Simulation summary

PBE run on NiAs-type NiTe (space group P63/mmc), neutral V_Ni, +0.5% biaxial (0001) strain, 32-atom supercell, Te-rich conditions (remark: doubtful: it includes the strain energy of another functional's geometry) finished: formation energy E_f = -0.21 eV
PBE+D3 run on wurtzite SnC, neutral Sn_C, 36-atom host supercell, C-rich regime (remark: doubtful: it includes the strain energy of another functional's geometry) finished: formation energy E_f = 1.16 eV
PET-MAD-S 1.6 (machine-learned potential) run on Hg4TeS3 (space group P-43m), neutral V_Hg, 32-atom supercell, referenced to the pure elements finished: formation energy E_f = 1.45 eV
PBEsol run on sinoite (Si2N2O), neutral V_Si, 30-atom supercell, referenced to the pure elements finished: formation energy E_f = 13.23 eV
LDA run on In3GaS6 (space group R3), neutral V_S (site 1 of 2), 30-atom supercell, referenced to the pure elements (remark: doubtful: it includes the strain energy of another functional's geometry) finished: formation energy E_f = 2.03 eV
SevenNet-l3i5 (machine-learned potential) run on CuAu-ordered InGaSb2 (space group P-4m2), neutral In-on-Ga antisite, 32-atom cell, from the pure elements finished: formation energy E_f = 0.05 eV
LDA run on In6Al (space group C2/m), neutral H_i, 35-atom host supercell, Al-rich regime (remark: doubtful: it includes the strain energy of another functional's geometry) finished: formation energy E_f = 0.53 eV
MACE-MPA-0 (machine-learned potential) run on WC-type NbN (space group P-6m2), neutral Nb vacancy, under -0.8% of biaxial strain in the (0001) plane, 36-atom cell, N-rich finished: formation energy E_f = 0.26 eV
PBE run on GeC7 (space group P-43m), neutral C_Ge, 64-atom host supercell, Ge-rich regime finished: formation energy E_f = -5.30 eV
PBEsol run on AlIn3P4 (space group P-43m), neutral V_Al, 32-atom supercell, referenced to the pure elements (remark: doubtful: it includes the strain energy of another functional's geometry) finished: formation energy E_f = 5.12 eV
PBE+D3(BJ) run on Ba2CuO2Te (space group P4/mmm), neutral V_Te, 24-atom supercell, referenced to the pure elements (remark: doubtful: it includes the strain energy of another functional's geometry) finished: formation energy E_f = 1.90 eV
rVV10 run on VCrP2Se8 (space group P1), neutral Cr_P, 36-atom supercell, referenced to the pure elements (remark: doubtful: it relaxed to a cell whose proportions differ from the given one's by over 8%) finished: formation energy E_f = -0.65 eV
PBEsol run on WO3 (space group P4/mmm), neutral W_i, -0.5% biaxial (001) strain, 32-atom supercell, W-rich conditions (remark: doubtful) finished: formation energy E_f = 3.21 eV
LDA run on CoNi (space group R-3m), neutral Co_Ni, 32-atom host supercell, Ni-rich regime (remark: doubtful: it includes the strain energy of another functional's geometry) finished: formation energy E_f = -0.09 eV
MACE-MPA-0+D3(BJ) (machine-learned potential) run on Li2NbBiO6 (space group R-3), neutral V_Li, 40-atom supercell, referenced to the pure elements finished: formation energy E_f = 4.60 eV
PBE+D3(BJ) run on TiPt2S2Se4 (space group P3m1), neutral Ti_Pt (next to 3 S and 3 Se), 36-atom supercell, referenced to the pure elements finished: formation energy E_f = -1.63 eV